Relaxed structures from a DFT study of these cases:
- Pt on Si's site with added H near the interface of Si3N4 on Si(001)
- Pt on Si's site near the interface of Si3N4 on Si(001)

They can include metastable forms and reference structures, such as a clean host or a free molecule. Learned potentials proposed many of the starting structures, and made any amorphous part.

A periodic cell (H19N72PtSi162, charge -3), relaxed in r2SCAN:
254
Lattice="11.5491 0 0 0 11.5491 0 0.5542 0.4135 28.1478" pbc="T T T"
N 6.86 3.538 0.018
Si 6.566 8.955 0.044
N 11.396 5.034 0.079
N 6.556 10.643 0.114
H 0.136 5.977 0.311
N 4.04 3.931 0.457
N 4.156 0.227 0.561
Si 9.713 0.464 0.803
Si 9.921 4.564 0.98
Si 9.721 8.474 0.971
Si 2.48 3.465 1.146
Si 5.642 3.8 1.213
Si 2.547 11.523 1.234
Si 2.816 7.727 1.318
Si 5.642 11.418 1.41
Si 5.208 7.833 1.534
Si 9.965 2.375 2.224
Si 2.126 5.667 2.339
Si 9.77 6.398 2.371
Si 5.883 5.807 2.503
Si 9.632 10.212 2.48
Si 5.988 1.92 2.578
Si 2.16 9.637 2.566
Si 2.261 1.807 2.7
Si 5.706 9.678 2.917
Si 8.03 2.164 3.727
Si 0.184 6.048 3.698
Si 0.195 2.146 3.793
Si 7.869 6.046 3.761
Si 0.1 9.88 3.764
Si 3.963 5.772 3.883
Si 7.815 9.851 3.936
Si 4.137 1.933 4.053
Si 3.833 9.729 4.214
Si 0.18 4.109 5.117
Si 7.924 4.081 5.12
Si 0.168 7.919 5.136
Si 0.16 0.216 5.197
Si 7.888 0.264 5.222
Si 7.836 7.887 5.219
Si 4.039 3.928 5.305
Si 3.939 7.697 5.319
Si 3.998 0.118 5.489
Si 9.822 4.059 6.523
Si 9.789 7.852 6.52
Si 9.805 0.169 6.598
Si 2.057 4.024 6.577
Si 6.013 4.03 6.568
Si 2.013 7.834 6.619
Si 5.923 7.83 6.595
Si 2.008 0.191 6.694
Si 6.005 0.18 6.684
Si 9.805 2.141 7.91
Si 9.792 5.967 7.925
Si 9.786 9.741 7.93
Si 2.039 2.141 7.994
Si 5.968 2.141 7.983
Si 2.047 5.925 7.973
Si 5.956 5.929 7.965
Si 5.961 9.745 7.972
Si 2.06 9.754 7.98
Si 4.003 2.142 9.307
Si 7.908 2.141 9.313
Si 11.672 2.143 9.343
Si 4.003 5.937 9.305
Si 7.878 5.947 9.315
Si 11.683 5.94 9.324
Si 7.875 9.727 9.337
Si 11.687 9.713 9.331
Si 4.013 9.761 9.315
Si 4.015 0.167 10.607
Si 7.867 0.169 10.596
Si 11.673 11.69 10.583
Si 3.997 4.054 10.706
Si 7.859 4.056 10.708
Si 11.696 4.074 10.715
Si 4.012 7.833 10.715
Si 7.859 7.814 10.753
Si 11.73 7.808 10.763
Si 5.951 0.248 11.939
Si 2.049 11.721 11.896
Si 9.777 11.668 11.954
Si 5.913 4.018 12.076
Si 2.077 4.056 12.076
Si 9.782 4.058 12.073
Si 5.909 7.813 12.131
Si 9.792 7.779 12.118
Si 2.126 7.811 12.158
Si 2.115 2.05 13.247
Si 9.753 2.052 13.261
Si 2.095 9.865 13.333
Si 5.958 9.879 13.279
Si 5.752 2.099 13.395
Si 9.794 9.762 13.36
Si 2.172 5.879 13.62
Si 5.864 5.867 13.568
Si 9.804 5.901 13.592
Si 7.794 2.017 14.485
Si 11.704 2.022 14.505
Si 4.053 10.115 14.609
Si 7.854 9.753 14.679
Si 11.721 9.793 14.713
Pt 3.862 2.303 14.784
Si 7.806 5.833 14.918
Si 11.776 5.907 14.985
Si 4.051 5.863 15.167
H 2.416 2.512 15.472
Si 4.128 8.257 15.947
Si 7.846 11.743 15.922
Si 11.687 11.758 15.997
Si 4.05 0.393 16.123
Si 7.858 3.722 16.066
Si 11.761 3.759 16.076
Si 7.764 7.866 16.139
Si 11.861 7.979 16.238
Si 4.05 3.75 16.634
H 9.617 9.784 17.152
Si 9.709 0.683 17.252
Si 9.816 3.16 17.256
Si 9.748 8.291 17.289
Si 2.052 0.254 17.391
Si 2.391 8.707 17.39
Si 6.021 11.708 17.393
Si 5.902 8.558 17.46
Si 1.877 3.34 17.745
Si 6.165 3.251 17.653
N 6.111 10.142 18.207
N 2.118 10.26 18.276
N 6.302 1.564 18.469
N 1.65 1.652 18.494
N 2.792 7.467 18.572
H 6.37 6.65 18.744
N 5.68 7.399 18.755
N 9.831 4.005 18.871
H 11.597 7.203 18.924
H 6.89 10.098 18.875
N 6.691 4.367 18.969
N 1.352 4.552 18.965
Si 4.203 6.866 19.414
Si 9.94 11.163 19.37
N 4.046 5.139 19.48
Si 1.374 7.358 19.549
N 11.141 9.893 19.452
Si 9.838 8.714 19.597
Si 8.259 4.078 19.668
Si 11.353 4.258 19.755
Si 1.253 10.163 19.789
Si 0.795 1.376 20.029
N 8.761 10.08 20.112
N 10.68 0.869 20.224
Si 6.438 1.703 20.203
Si 5.407 4.331 20.19
H 10.06 1.662 20.349
Si 2.489 4.924 20.268
N 7.851 2.626 20.621
N 1.638 8.757 20.576
N 5.136 2.734 20.712
N 0.51 2.926 20.657
N 1.764 6.361 20.836
N 1.595 11.548 20.82
H 4.009 10.251 20.873
N 9.32 7.769 20.993
H 6.163 8.713 20.993
N 8.418 5.055 21.096
N 4.18 7.205 21.205
N 10.974 5.076 21.278
N 6.008 0.579 21.506
Si 2.599 7.748 21.536
H 6.531 5.823 21.623
Si 8.37 9.228 21.583
N 5.805 5.12 21.689
Si 9.617 6.156 21.681
N 6.641 9.233 21.73
N 3.099 4.394 21.824
N 4.003 10.409 21.883
Si 11.263 3.491 22.037
Si 8.317 3.595 21.991
Si 4.905 1.814 22.147
Si 4.3 5.724 22.208
Si 2.664 11.488 22.219
Si 5.718 10.588 22.277
N 3.191 1.588 22.364
N 9.801 2.786 22.391
H 11.607 8.735 22.436
Si 2.518 3.119 22.829
H 11.035 11.583 22.792
N 11.323 7.987 23.058
N 2.427 8.091 23.127
N 0.834 3.049 23.216
N 8.975 9.548 23.228
N 9.303 6.425 23.422
N 8.003 3.812 23.71
N 5.454 2.044 23.815
Si 9.828 8.095 23.823
N 2.114 10.851 23.809
N 10.903 11.532 23.803
N 8.234 0.951 23.856
Si 9.117 2.422 23.903
N 4.226 5.957 23.921
Si 1.119 7.444 23.937
N 6.065 10.83 23.995
N 1.365 5.801 24.098
H 4.447 7.932 24.233
Si 9.239 11.086 24.171
Si 2.683 9.261 24.32
Si 6.598 0.889 24.437
N 3.09 3.536 24.375
H 0.6 5.285 24.52
Si 8.402 5.33 24.474
Si 2.834 5.21 24.743
N 4.316 8.827 24.694
Si 11.993 2.75 24.835
Si 0.81 11.546 24.767
N 7.05 6.301 24.884
Si 5.502 5.643 25.016
N 10.287 2.511 25.075
Si 4.475 2.801 25.063
N 1.419 8.445 25.335
Si 5.574 9.776 25.277
N 1.302 1.492 25.527
N 10.107 8.403 25.55
N 5.247 4.142 25.79
N 8.817 10.841 25.848
N 11.953 4.09 25.898
N 9.122 4.887 26.009
N 11.89 10.725 26.141
N 6.586 1.014 26.182
N 3.933 1.733 26.305
Si 10.314 3.725 26.25
N 6.993 8.843 26.268
Si 11.671 9.046 26.261
Si 8.826 9.229 26.349
Si 6.777 7.081 26.439
N 2.821 5.344 26.485
N 4.759 10.584 26.51
N 5.203 6.521 26.57
Si 2.314 1.721 26.933
Si 5.045 0.638 26.995
H 4.062 10.035 26.995
Si 8.009 11.941 27.027
Si 4.448 5.065 27.07
Si 1.423 4.58 27.156
H 10.273 3.258 27.633
Si 8.59 5.087 27.679
N 7.804 6.59 27.677
Si 11.999 11.087 27.822
N 9.043 1.333 27.89
N 2.064 3.183 27.926
H 2.989 8.327 28.034
N 11.606 9.256 28.024
N 2.043 11.887 27.982
H 7.755 2.984 28.112
H 8.39 7.318 28.075
N 8.848 9.01 28.057

A periodic cell (H19N72PtSi162, charge -2, net moment 1 μB), relaxed in r2SCAN:
254
Lattice="11.5491 0 0 0 11.5491 0 0.5542 0.4135 28.1478" pbc="T T T"
N 6.864 3.533 0.025
Si 6.568 8.952 0.039
N 11.402 5.031 0.087
N 6.563 10.64 0.119
H 0.12 5.987 0.289
N 4.041 3.932 0.462
N 4.16 0.227 0.568
Si 9.716 0.461 0.8
Si 9.925 4.558 0.978
Si 9.723 8.472 0.968
Si 2.482 3.462 1.144
Si 5.643 3.797 1.212
Si 2.552 11.522 1.235
Si 2.814 7.726 1.319
Si 5.648 11.415 1.41
Si 5.21 7.833 1.535
Si 9.966 2.369 2.222
Si 2.125 5.664 2.339
Si 9.769 6.39 2.371
Si 5.881 5.806 2.501
Si 9.63 10.206 2.481
Si 5.991 1.917 2.578
Si 2.163 9.638 2.569
Si 2.265 1.806 2.703
Si 5.71 9.676 2.921
Si 8.031 2.159 3.728
Si 0.183 6.051 3.697
Si 0.199 2.144 3.792
Si 7.867 6.044 3.761
Si 0.099 9.881 3.764
Si 3.964 5.767 3.884
Si 7.817 9.847 3.943
Si 4.142 1.927 4.057
Si 3.836 9.73 4.216
Si 0.176 4.107 5.113
Si 7.921 4.078 5.117
Si 0.163 7.92 5.135
Si 0.16 0.216 5.196
Si 7.884 0.262 5.225
Si 7.835 7.88 5.223
Si 4.04 3.925 5.303
Si 3.941 7.694 5.314
Si 3.998 0.116 5.494
Si 9.817 4.058 6.518
Si 9.789 7.847 6.523
Si 9.8 0.168 6.597
Si 2.055 4.026 6.569
Si 6.012 4.026 6.566
Si 2.015 7.836 6.612
Si 5.921 7.827 6.594
Si 2.006 0.193 6.693
Si 6.004 0.177 6.688
Si 9.797 2.143 7.909
Si 9.791 5.958 7.927
Si 9.784 9.74 7.928
Si 2.029 2.144 7.991
Si 5.966 2.138 7.985
Si 2.045 5.926 7.968
Si 5.956 5.927 7.965
Si 5.961 9.739 7.972
Si 2.058 9.753 7.977
Si 3.997 2.144 9.303
Si 7.902 2.14 9.318
Si 11.666 2.143 9.341
Si 4 5.938 9.301
Si 7.875 5.941 9.318
Si 11.685 5.937 9.326
Si 7.876 9.72 9.334
Si 11.685 9.712 9.326
Si 4.012 9.76 9.309
Si 4.011 0.167 10.597
Si 7.872 0.162 10.592
Si 11.672 11.688 10.579
Si 3.989 4.054 10.701
Si 7.852 4.057 10.718
Si 11.686 4.069 10.717
Si 4.01 7.833 10.711
Si 7.858 7.81 10.753
Si 11.727 7.809 10.759
Si 5.951 0.238 11.926
Si 2.048 11.719 11.887
Si 9.778 11.663 11.953
Si 5.901 4.018 12.076
Si 2.069 4.053 12.07
Si 9.777 4.056 12.08
Si 5.906 7.812 12.129
Si 9.791 7.775 12.117
Si 2.124 7.814 12.151
Si 2.114 2.046 13.243
Si 9.758 2.046 13.263
Si 2.091 9.867 13.329
Si 5.957 9.878 13.277
Si 5.767 2.077 13.383
Si 9.794 9.758 13.358
Si 2.16 5.884 13.608
Si 5.863 5.871 13.567
Si 9.8 5.9 13.595
Si 7.8 2.012 14.488
Si 11.707 2.019 14.51
Si 4.049 10.128 14.604
Si 7.854 9.752 14.676
Si 11.719 9.79 14.712
Pt 3.877 2.345 14.763
Si 7.803 5.831 14.919
Si 11.774 5.905 14.984
Si 4.036 5.873 15.154
H 2.434 2.735 15.381
Si 4.125 8.261 15.938
Si 7.846 11.739 15.923
Si 11.68 11.755 15.999
Si 4.047 0.432 16.111
Si 7.857 3.719 16.066
Si 11.76 3.759 16.079
Si 7.765 7.867 16.136
Si 11.857 7.976 16.236
Si 4.048 3.741 16.657
H 9.621 9.784 17.141
Si 9.706 0.683 17.258
Si 9.815 3.161 17.26
Si 9.747 8.292 17.291
Si 2.046 0.264 17.389
Si 2.386 8.702 17.388
Si 6.016 11.715 17.388
Si 5.901 8.555 17.453
Si 6.171 3.244 17.663
Si 1.87 3.34 17.757
N 6.091 10.143 18.192
N 2.121 10.262 18.262
N 6.309 1.56 18.472
N 1.639 1.653 18.494
N 2.79 7.462 18.565
H 6.372 6.653 18.743
N 5.676 7.396 18.743
N 9.831 4.006 18.872
H 11.597 7.202 18.923
H 6.856 10.102 18.877
N 6.692 4.364 18.97
N 1.351 4.553 18.969
Si 4.202 6.862 19.411
N 11.144 9.895 19.445
Si 9.941 11.163 19.376
N 4.045 5.136 19.477
Si 1.374 7.357 19.548
Si 9.84 8.715 19.6
Si 8.259 4.078 19.673
Si 11.352 4.258 19.759
Si 1.258 10.165 19.782
Si 0.791 1.375 20.035
N 8.763 10.079 20.114
N 10.677 0.867 20.231
Si 6.441 1.701 20.209
Si 5.407 4.328 20.193
Si 2.489 4.924 20.272
H 10.056 1.657 20.367
N 7.853 2.626 20.624
N 1.646 8.759 20.567
N 5.138 2.731 20.712
N 0.51 2.926 20.66
N 1.766 6.362 20.836
N 1.599 11.547 20.814
H 4.012 10.249 20.875
N 9.322 7.769 20.993
H 6.158 8.7 21.009
N 8.419 5.056 21.099
N 4.183 7.205 21.201
N 10.975 5.076 21.281
N 6.011 0.578 21.51
Si 2.602 7.751 21.533
H 6.534 5.82 21.622
Si 8.371 9.226 21.585
N 5.806 5.119 21.689
Si 9.619 6.157 21.683
N 6.642 9.231 21.734
N 3.101 4.394 21.826
N 4.005 10.407 21.885
Si 11.264 3.491 22.041
Si 8.318 3.595 21.995
Si 4.906 1.812 22.15
Si 4.302 5.725 22.21
Si 2.666 11.488 22.218
Si 5.719 10.586 22.28
N 3.192 1.587 22.365
N 9.802 2.786 22.395
H 11.608 8.741 22.442
Si 2.52 3.119 22.831
H 11.036 11.582 22.796
N 11.325 7.986 23.057
N 2.429 8.092 23.124
N 0.836 3.048 23.219
N 8.977 9.548 23.231
N 9.305 6.425 23.424
N 8.004 3.813 23.714
N 5.455 2.042 23.819
Si 9.831 8.094 23.824
N 2.115 10.852 23.809
N 10.905 11.531 23.807
N 8.236 0.95 23.861
Si 9.118 2.421 23.906
N 4.229 5.958 23.923
Si 1.121 7.443 23.934
N 6.066 10.829 23.999
N 1.368 5.801 24.097
H 4.447 7.931 24.239
Si 9.241 11.085 24.173
Si 2.684 9.262 24.319
Si 6.599 0.889 24.439
N 3.091 3.535 24.378
H 0.601 5.284 24.515
Si 8.405 5.331 24.476
Si 2.836 5.21 24.743
N 4.316 8.827 24.698
Si 11.995 2.749 24.837
Si 0.812 11.546 24.768
N 7.053 6.302 24.889
Si 5.504 5.643 25.018
N 10.289 2.51 25.079
Si 4.477 2.801 25.065
N 1.421 8.443 25.334
Si 5.573 9.777 25.28
N 1.303 1.491 25.532
N 10.11 8.402 25.553
N 5.249 4.142 25.793
N 11.956 4.09 25.9
N 8.821 10.84 25.853
N 9.125 4.888 26.013
N 11.895 10.723 26.143
N 6.587 1.012 26.186
N 3.935 1.735 26.311
Si 10.317 3.726 26.251
N 6.995 8.842 26.278
Si 11.674 9.044 26.26
Si 6.779 7.078 26.444
Si 8.831 9.228 26.351
N 2.823 5.343 26.488
N 4.763 10.583 26.518
N 5.204 6.521 26.574
Si 2.316 1.721 26.935
Si 5.047 0.638 26.997
H 4.053 10.039 26.99
Si 8.011 11.94 27.028
Si 4.45 5.065 27.071
Si 1.425 4.58 27.157
H 10.277 3.26 27.635
Si 8.591 5.084 27.68
N 7.802 6.586 27.689
Si 12.003 11.084 27.822
N 9.041 1.332 27.897
N 2.063 3.184 27.933
H 2.988 8.322 28.035
N 11.61 9.255 28.026
N 2.045 11.886 27.989
H 7.759 2.979 28.118
H 8.395 7.314 28.075
N 8.85 9.004 28.061

A periodic cell (H19N72PtSi162, charge -1), relaxed in r2SCAN:
254
Lattice="11.5491 0 0 0 11.5491 0 0.5542 0.4135 28.1478" pbc="T T T"
N 6.861 3.528 0.028
Si 6.566 8.948 0.043
N 11.4 5.026 0.093
N 6.561 10.636 0.125
H 0.11 5.986 0.284
N 4.037 3.929 0.466
N 4.157 0.22 0.574
Si 9.714 0.457 0.801
Si 9.922 4.553 0.981
Si 9.721 8.466 0.971
Si 2.479 3.457 1.147
Si 5.64 3.792 1.214
Si 2.548 11.516 1.239
Si 2.81 7.72 1.321
Si 5.645 11.41 1.414
Si 5.206 7.828 1.537
Si 9.964 2.364 2.222
Si 2.121 5.658 2.34
Si 9.766 6.385 2.373
Si 5.878 5.801 2.502
Si 9.627 10.201 2.482
Si 5.988 1.911 2.579
Si 2.158 9.63 2.572
Si 2.263 1.801 2.706
Si 5.707 9.67 2.925
Si 8.029 2.154 3.726
Si 0.179 6.043 3.697
Si 0.195 2.138 3.792
Si 7.865 6.039 3.761
Si 0.093 9.872 3.767
Si 3.96 5.761 3.883
Si 7.815 9.84 3.944
Si 4.14 1.921 4.058
Si 3.832 9.723 4.218
Si 0.172 4.1 5.112
Si 7.918 4.072 5.114
Si 0.157 7.909 5.138
Si 0.155 0.211 5.195
Si 7.881 0.258 5.222
Si 7.834 7.874 5.223
Si 4.037 3.918 5.302
Si 3.938 7.687 5.314
Si 3.995 0.109 5.493
Si 9.813 4.05 6.515
Si 9.785 7.837 6.53
Si 9.794 0.163 6.596
Si 2.052 4.019 6.565
Si 6.01 4.019 6.561
Si 2.01 7.828 6.609
Si 5.92 7.82 6.591
Si 2.002 0.186 6.689
Si 6.002 0.171 6.684
Si 9.791 2.138 7.908
Si 9.779 5.943 7.932
Si 9.786 9.736 7.924
Si 2.024 2.139 7.984
Si 5.963 2.132 7.978
Si 2.038 5.918 7.963
Si 5.953 5.919 7.96
Si 2.053 9.746 7.97
Si 5.961 9.733 7.965
Si 3.993 2.138 9.292
Si 7.894 2.13 9.317
Si 11.662 2.139 9.336
Si 3.997 5.936 9.29
Si 7.86 5.919 9.33
Si 11.678 5.938 9.319
Si 7.878 9.705 9.322
Si 11.687 9.716 9.326
Si 4.01 9.75 9.294
Si 4.012 0.158 10.577
Si 7.89 11.694 10.576
Si 11.68 11.692 10.584
Si 3.975 4.05 10.684
Si 7.832 4.031 10.74
Si 11.66 4.069 10.705
Si 4.008 7.829 10.7
Si 7.86 7.799 10.747
Si 11.719 7.811 10.751
Si 2.066 0.184 11.885
Si 5.961 0.186 11.889
Si 2.046 4.089 12.037
Si 9.784 11.655 11.955
Si 5.861 3.986 12.091
Si 9.765 4.046 12.089
Si 2.119 7.835 12.133
Si 5.906 7.796 12.112
Si 9.789 7.768 12.115
Si 2.11 2.091 13.215
Si 9.763 2.035 13.268
Si 2.094 9.882 13.327
Si 5.972 9.851 13.273
Si 5.77 1.985 13.364
Si 9.8 9.749 13.355
Si 2.133 5.913 13.585
Si 5.869 5.864 13.554
Si 9.793 5.894 13.595
Si 7.798 1.984 14.5
Si 11.718 2.025 14.522
Si 4.064 10.133 14.588
Si 7.864 9.734 14.678
Si 11.723 9.789 14.709
Pt 3.892 2.34 14.755
Si 7.799 5.816 14.921
Si 11.765 5.909 14.984
Si 4.023 5.899 15.106
H 2.49 3.012 15.247
Si 4.131 8.266 15.949
Si 7.871 11.716 15.933
Si 11.685 11.752 15.996
Si 4.094 0.462 16.134
Si 7.847 3.702 16.068
Si 11.749 3.766 16.085
Si 7.775 7.85 16.138
Si 11.853 7.977 16.235
Si 4.014 3.686 16.715
H 9.616 9.778 17.136
Si 9.722 0.68 17.27
Si 9.808 3.156 17.269
Si 9.75 8.288 17.299
Si 2.037 0.277 17.395
Si 2.377 8.69 17.39
Si 6.056 11.698 17.412
Si 5.918 8.531 17.46
Si 6.18 3.216 17.683
Si 1.83 3.324 17.78
N 6.096 10.121 18.198
N 2.135 10.266 18.245
N 6.331 1.541 18.488
N 1.615 1.646 18.504
N 2.788 7.448 18.555
N 5.674 7.37 18.736
H 6.372 6.63 18.752
N 9.821 4.001 18.875
H 11.599 7.199 18.918
H 6.843 10.074 18.902
N 6.684 4.349 18.972
N 1.338 4.547 18.975
Si 4.198 6.847 19.413
N 11.153 9.891 19.437
Si 9.945 11.156 19.39
N 4.036 5.119 19.468
Si 1.375 7.35 19.548
Si 9.845 8.71 19.608
Si 8.252 4.073 19.685
Si 11.339 4.253 19.771
Si 1.268 10.164 19.778
Si 0.779 1.367 20.058
N 8.767 10.072 20.115
Si 6.446 1.69 20.231
Si 5.395 4.313 20.198
N 10.669 0.855 20.258
Si 2.482 4.916 20.28
H 10.046 1.638 20.424
N 7.851 2.625 20.636
N 1.661 8.756 20.552
N 5.132 2.715 20.712
N 0.501 2.922 20.668
N 1.763 6.358 20.836
N 1.605 11.541 20.813
H 4.018 10.254 20.877
N 9.321 7.764 20.993
H 6.151 8.679 21.029
N 8.415 5.054 21.104
N 4.181 7.193 21.196
N 10.971 5.073 21.286
N 6.012 0.568 21.52
Si 2.604 7.748 21.534
H 6.533 5.804 21.621
Si 8.371 9.22 21.592
N 5.799 5.109 21.687
Si 9.616 6.155 21.691
N 6.643 9.225 21.736
N 3.099 4.386 21.827
N 4.005 10.4 21.888
Si 8.315 3.596 22.008
Si 11.261 3.49 22.053
Si 4.902 1.802 22.16
Si 4.3 5.717 22.217
Si 2.667 11.479 22.228
Si 5.719 10.576 22.293
N 3.187 1.581 22.369
N 9.798 2.785 22.402
H 11.605 8.759 22.473
Si 2.518 3.112 22.839
H 11.033 11.578 22.801
N 11.321 7.979 23.055
N 2.426 8.089 23.123
N 0.834 3.042 23.224
N 8.978 9.544 23.233
N 9.303 6.421 23.429
N 8 3.81 23.722
N 5.452 2.036 23.823
Si 9.83 8.089 23.831
N 2.113 10.845 23.812
N 10.903 11.527 23.812
N 8.233 0.946 23.865
Si 9.114 2.417 23.915
N 4.228 5.953 23.926
Si 1.119 7.436 23.935
N 6.065 10.822 24.007
N 1.367 5.794 24.096
H 4.445 7.923 24.246
Si 9.24 11.082 24.179
Si 2.682 9.255 24.324
Si 6.597 0.882 24.446
N 3.092 3.531 24.382
H 0.602 5.28 24.522
Si 8.402 5.329 24.485
Si 2.834 5.206 24.749
N 4.314 8.822 24.7
Si 11.993 2.744 24.844
Si 0.81 11.541 24.774
N 7.051 6.3 24.894
Si 5.503 5.64 25.024
N 10.286 2.506 25.086
Si 4.476 2.796 25.072
N 1.418 8.437 25.334
Si 5.57 9.769 25.289
N 1.302 1.486 25.537
N 10.108 8.397 25.558
N 5.247 4.139 25.798
N 11.954 4.087 25.903
N 8.819 10.836 25.858
N 9.124 4.886 26.02
N 11.895 10.716 26.147
N 6.584 1.007 26.192
N 3.933 1.73 26.317
Si 10.316 3.724 26.257
N 6.992 8.838 26.284
Si 11.673 9.037 26.264
Si 8.829 9.224 26.356
N 2.82 5.339 26.491
Si 6.776 7.074 26.45
N 4.758 10.578 26.524
N 5.201 6.518 26.578
Si 2.313 1.716 26.941
Si 5.043 0.632 27.002
H 4.048 10.034 26.996
Si 8.008 11.936 27.033
Si 4.447 5.062 27.075
Si 1.422 4.576 27.161
H 10.278 3.257 27.641
Si 8.587 5.08 27.686
N 7.798 6.581 27.696
Si 12.002 11.078 27.826
N 9.039 1.329 27.901
N 2.059 3.179 27.938
H 2.983 8.316 28.037
N 11.609 9.248 28.03
N 2.042 11.882 27.994
H 7.756 2.974 28.12
H 8.393 7.309 28.08
N 8.848 8.999 28.065
